First-principles data

Within SevenNet-l3i5 (machine-learned potential), Ge7Si in R3, no. 146 is found to have an average volume per atom of 21 Å3/atom.
Mg2CdZn3O6 in R3 was studied in r2SCAN, where its average volume per atom equals 12 Å3/atom.